First-principles data

PBEsol gives an Y dopant on a Sn site (YSn) in Sn3Ti5 (P6_3/mcm, #193) (substituted fraction x = 1/12) a density of states within about 0.4 eV of the Fermi energy of 0.995 states/eV per atom.
PBEsol predicts that Ru4Zr3Sc (R-3m, #166) has a density of states within about 0.4 eV of the Fermi energy of 0.317 states/eV per atom.
rev-vdW-DF2 gives Zr substituting for Ti in TiPt7 (C2/m) (1 in 4) a density of states within about 0.4 eV of the Fermi energy of 0.844 states/eV per atom.
optB86b-vdW gives a Ta dopant on a Hf site (TaHf) in Hf4SiP (P4/mcc, #124) (substituted fraction x = 1/16) a density of states within about 0.4 eV of the Fermi energy of 0.426 states/eV per atom.
HSE06 gives the neutral Nb vacancy (VNb) (next to 12 Nb and 2 W) in WNb5 (Cmmm, #65) (24-site supercell) a density of states within about 0.4 eV of the Fermi energy of 0.994 states/eV per atom.
r2SCAN gives an In dopant on a Ga site (InGa) (site 2 of 2) in Ga2ZnCuRh4 (P4/mmm, #123) (substituted fraction x = 1/8) a density of states within about 0.4 eV of the Fermi energy of 0.591 states/eV per atom.
EV93 gives IrTiO4 (Pmn2_1, #31) a density of states within about 0.4 eV of the Fermi energy of 0.323 states/eV per atom.
BEEF-vdW predicts that a neutral Ga vacancy (4-fold site) in Ba2Zn4Ga3Si (P-4m2) (30-atom cell) has a density of states within about 0.4 eV of the Fermi energy of 0.440 states/eV per atom.
r²SCAN+SOC predicts that a neutral Ca interstitial in Ca3MgIn12 (P4/mmm) (32-atom cell) has a density of states within about 0.4 eV of the Fermi energy of 0.428 states/eV per atom.
PBEsol gives a neutral H interstitial defect (H(i)) in NiCoLa2N (P4/mmm, #123) (30-site supercell) (remark: doubtful: the cells may differ in a second way, such as a distortion that only some of them made, so their differences needn't come from the stated change) a density of states within about 0.4 eV of the Fermi energy of 0.657 states/eV per atom.
AM05 predicts that a Pt dopant on a Ru site (PtRu) in Ru2LaBaGe2 (P4mm, #99) (substituted fraction x = 1/8) has a density of states within about 0.4 eV of the Fermi energy of 0.653 states/eV per atom.
r2SCAN gives a Ru dopant on a Fe site (RuFe) in L12 Pd3Fe (substituted fraction x = 1/8) a density of states within about 0.4 eV of the Fermi energy of 0.764 states/eV per atom, an electron spin polarization in an energy window around E_F of -50.50 % and a max. atomic spin moment m_s of 3.498 μ_B.